r2SCAN+rVV10 run on HfCu4Au (space group F-43m) finished: calculated band-gap energy = 0.00 eV
HSE06 hybrid DFT run on La2Se4Sr (space group Fd-3m) finished: calculated band-gap energy = 3.13 eV
r2SCAN meta-GGA run on CaMn2Bi2 (space group P-3m1) (remark: not the ground state) finished: calculated band-gap energy = 0.00 eV
MS-B86bl run on AlB3N4 (space group Cm), +0.8% [100] uniaxial strain finished: calculated band-gap energy = 2.92 eV
HSE06 hybrid DFT run on Ca3Mg (space group Pm-3m) finished: calculated band-gap energy = 0.00 eV
DFT-LDA run on MoSe3Te3Zr2 (space group Cm) (remark: not the ground state) finished: calculated band-gap energy = 0.00 eV
revPBE0 run on ordered Rb0.5K0.5Br (space group Fm-3m) finished: calculated band-gap energy = 5.84 eV
DD-r2SCANH run on La2OTeS (space group Ima2) finished: calculated band-gap energy = 1.85 eV
r2SCAN meta-GGA run on AlMnMo (space group I4mm) finished: calculated band-gap energy = 0.00 eV
evGW0@r2SCAN run on CuPt-ordered Ga0.5Al0.5As, (0001) biaxial strain, ε = -0.75% finished: calculated band-gap energy = 1.96 eV
r2SCAN meta-GGA run on AgInSe4Zn2 (space group I-42m), at the lattice parameters of AgZn2InS4 finished: calculated band-gap energy = 1.36 eV
HISS run on SrCu3Si2 (space group P6/mmm), on the lattice of SrPt3Si2 finished: calculated band-gap energy = 0.00 eV